Calculations on Pd3B in Pnma (r2SCAN structure, axes c < a < b) with r2SCAN + Boltzmann transport with a constant mean free path (remark: not checked against measurements) yield an orbital MR (B ⊥ I, Bλ = 100 T nm, three-axis average) of 2.7 %, an orbital MR (B ⊥ I, Bλ = 1000 T nm, three-axis average) of 45 %, a longitudinal orbital MR (three-axis average, field × mean free path = 100 T nm) of 1.4 % and a longitudinal orbital MR (three-axis average, field × mean free path = 1000 T nm) of 25 %.

With LDA on r2SCAN+rVV10 geometries, we obtain for a shorted capacitor of polar (Pca21) HfO2 (001) between Si-ended CoSi2(001) electrodes (8 cation planes thick, fluorite-type CoSi2 strained to fit the film, abrupt single-domain model, polarization counted from cubic fluorite) (remark: the same calculation in r2SCAN+rVV10 missed its lab check; the electrode is strained by up to 5.6%; includes any change in the interface's bonding) an electron barrier with polarization pointing away from the electrode minus that with it pointing toward the electrode of 0.07 eV.

Calculations on the reaction Ru(cymene)(chd)* + O* → Ru(cyclo[C(C(CH3)2)CHCHC(CH3)CHCH])(chd)* + OH* on Ru(10-11) (chd: 1,3-cyclohexadiene, cymene: p-cymene) with RPBE//rev-vdW-DF2 yield an energy barrier measured from the isolated adsorbed reactants of 1.54 eV.

With r2SCAN+rVV10, we obtain for the etch step (*Si)SnF3 + F2(g) → *SiF + SnF4(g) (F2 breaking the last Sn-Si back bond; once the site has reacted with 2 F2; Sn in place of the reacting Si atom) on Si(100)-(2×1), with one F on each dimer atom (1.18 nm² cell) (remark: its k-points omit Γ, so the gap may be too wide; may include the relief of strain in an etched pit) a top of the slab's occupied states relative to vacuum at the end of the step, with any evolved gas removed of -6.84 eV and a slab LUMO energy vs. vacuum after reaction, with any gas-phase product removed of -5.28 eV.

With HSE06 ΔSCF on r2SCAN+rVV10 geometries, we obtain for a C atom (in C6H19HfInN3O2; bonded to 3 H and N; 1.3 Å above the adsorbate-free surface's top heavy atom) of the adsorbed product of the step In-O-H* + Hf(NMe2)4 → In-O-Hf(NMe2)3* + HNMe2 (earlier: InMe3 binds at O-H and loses Me as CH4, then H2O replaces the grafted group's Me with OH, releasing CH4 (twice)) on (101) face of alpha-cristobalite SiO2 carrying 4.9 hydroxyls per square nanometre as single silanols (adsorbed at a surface density of 0.61 × 10¹⁴ per cm²) (remark: its lab check passed, but had no case like this; the product may have lower forms) a C 1s binding energy (referenced to the vacuum level of the adsorbate-free surface, calibrated to one measured line) of 290.92 eV.

Calculations on an In atom (bonded to 6 O; 2.86 Å from the defect) at interstitial H (charge +1; as a hydroxyl; nearest metals Zn at 2.4 Å, In at 2.6 Å, In at 2.9 Å, In at 3.1 Å and Ga at 3.2 Å) in amorphous InGaZnO4 with a low mass density of 5.24 g cm⁻³ with HSE06 on r2SCAN geometries (remark: such values missed their lab check, which had only other elements; a learned potential made the glass; the sign means little, as η is near 1) yield a ¹¹⁵In C_Q of -278 MHz.

Calculations on zinc blende GaN with Zn on 4.17% of the cation sites and Ta on 2.08% of the cation sites (stress-free, one quasi-random Ga45Zn2TaN48 cell) with r2SCAN+rVV10 yield an average effective coordination number of N of 4.0 and a mean bond length around N of 1.947 Å.

Calculations on the gas-phase reaction Pd(CO)3 → Pd(CO)2 + CO with ωB97M-V//PBE0-D3(BJ) (remark: not checked against measurements) yield a BDE at 298 K of 62.2 kJ/mol, a Gibbs free energy of reaction at 298 K and 1 bar of 20 kJ/mol, a Gibbs free energy of reaction at 500 K and 1 bar of -10 kJ/mol and a Gibbs free energy of reaction at 700 K and 1 bar of -40 kJ/mol.

Calculations on aqueous Si(OH)3-OSi(OH)3 (before any attack on the bond shown by the dash) with B3LYP-D4/C-PCM yield a Si–O distance to the leaving group of 1.624 Å.

With LAK on r2SCAN geometries, we obtain for a Zn atom (neighbours O at 1.92, 1.97, 1.97 and 2.09 Å; nearest metal Zn at 2.89 Å; 2.38 Å from the defect) at interstitial H (charge 0; as H on metal; nearest metals Zn at 1.8 Å, Zn at 1.8 Å, Zn at 2.4 Å, Zn at 3.0 Å and Zn at 3.1 Å) in amorphous In-Zn-O with In:Zn = 1:3 (remark: a learned potential made the glass; the structure isn't a minimum in HSE06; the isotropic part lacks core polarization; this form is never the stable one in HSE06) a ⁶⁷Zn isotropic hyperfine parameter A_iso of -11.9 MHz, a smallest-magnitude principal value of the ⁶⁷Zn hyperfine tensor of -11.4 MHz, a ⁶⁷Zn HFC tensor principal value of intermediate magnitude of -11.6 MHz and a ⁶⁷Zn hyperfine principal value (largest in magnitude) of -12.6 MHz.

Calculations on the isolated neutral Te–La diatomic system (lowest potential curve found, separated-atom asymptote set to zero) with scalar-relativistic Hartree-Fock (remark: not checked against measurements) yield an energy relative to the separated atoms at R = 2.4 Å of -0.952 eV.

With binary-encounter-Bethe (BEB) theory on Hartree-Fock orbitals with an ωB97M-V threshold, we obtain for gaseous SFCl (name: chlorofluorosulfur) (remark: not checked against measurements) a σ_ion (total, electron impact, 70 eV) of 6.96 Å², a σ_ion (total, electron impact, 100 eV) of 6.88 Å², a σ_ion (total, electron impact, 200 eV) of 5.59 Å², a σ_ion (total, electron impact, 500 eV) of 3.34 Å² and a σ_ion (total, electron impact, 1000 eV) of 2.04 Å².

Calculations on MoO2F on Mo(110) with rev-vdW-DF2 yield a shortest Mo_ads–Mo_surf distance of 2.49 Å, a minimum adsorbate–surface O–Mo distance of 2.12 Å, an internal Mo-F bond length of the adsorbate of 1.90 Å and an internal Mo-O bond length of the adsorbate of 2.15 Å.

Calculations on the gas-phase dissociative electron attachment e⁻ + NiCl(OH) → Ni(OH)⁻ + Cl with ωB97M-V//ωB97X-D3(BJ) (remark: not checked against measurements; a ground state's spin is unsure) yield a thermodynamic energy threshold E_thr at 0 K of 3.21 eV.

With RPBE-D3//r2SCAN+rVV10, we obtain for clean beta-phase Si3N4(0001) substrate after SiH4 adsorption (coverage 0.67 per nm², reacted: split into SiH3 (on N and Si) and H (on Si), 1 Si-H bond opened) (remark: not checked against measurements; the surface is metastable, as it has a lower form; other products may be lower) a reactive adsorption energy relative to the gas-phase molecule (negative = exothermic) of -3.49 eV.

With ωB97M-V//ωB97X-D3(BJ), we obtain for the gas-phase dissociative ionization e⁻ + SeOCl2 → SeOCl⁺ + Cl + 2 e⁻ (remark: not checked against measurements) a thermodynamic energy threshold E_thr at 0 K of 11.72 eV.